{"formula": "a free-standing (101) film of 6 cation layers cut from tetragonal (P42/nmc) Hf0.5Zr0.5O2", "case": "indexed on a 3.6 × 3.6 × 5.2 Å cell, Hf and Zr in alternate planes, bare, doped with 1 Y for Hf and 1 interstitial H per 45 Å² cell, dopants in the second cation layer", "xc": "LDA on r2SCAN+rVV10 geometries", "remark": "not checked against measurements; the doped film is only metastable", "solution energy (taking up bixbyite Y2O3 and H2O and giving off monoclinic HfO2) [eV per Y]": -0.458, "change on doping in the vacuum-level step (face near the dopants minus far face) [eV]": 0.02}
{"formula": "a free-standing (-111) film of 6 cation layers cut from monoclinic (P21/c) HfO2", "case": "bare, doped with 2 Y for Hf and 1 O vacancy per 44 Å² cell, dopants in the outermost cation layer", "xc": "r2SCAN on r2SCAN+rVV10 geometries", "remark": "not checked against measurements", "solution energy (taking up bixbyite Y2O3 and giving off monoclinic HfO2) [eV per Y]": -0.373, "change on doping in the vacuum-level step (face near the dopants minus far face) [eV]": -1.14}
{"formula": "a free-standing (101) film of 6 cation layers cut from anatase (I41/amd) TiO2", "case": "2×1 cell, bare, doped with 2 Y for Ti and 1 O vacancy per 39 Å² cell, dopants in the second cation layer", "xc": "r2SCAN on r2SCAN+rVV10 geometries", "remark": "not checked against measurements", "solution energy (taking up bixbyite Y2O3 and giving off rutile TiO2) [eV per Y]": 0.827, "change on doping in the vacuum-level step (face near the dopants minus far face) [eV]": -0.46}
{"formula": "unsupported 6-cation-layer (010) slab cleaved from ferroelectric o-ZrO2 (Pca21)", "case": "polar axis along c, 2×1 supercell, clean surfaces, 2 Y substituting for Zr in the second cation layer, 1 O vacancy, both per 54 Å² supercell", "xc": "one-shot HSE06 on r2SCAN+rVV10 orbitals and geometries", "remark": "not checked against measurements; the doped film is only metastable", "solution energy (taking up bixbyite Y2O3 and giving off monoclinic ZrO2) [eV per Y]": -0.002}
{"formula": "7-cation-layer free-standing (0001) slab of hexagonal wurtzite GaN (P63mc)", "case": "2×2 periodicity with 3 × (OH⁻ on the positive-polarization face + H⁺ on the negative-polarization face), Y_Ga doping of 1 per 35 Å² cell in the outermost cation layer at the negative-polarization face", "xc": "r2SCAN on r2SCAN+rVV10 geometries", "remark": "not checked against measurements", "solution energy (taking up rock-salt YN and giving off wurtzite GaN) [eV per Y]": 2.008}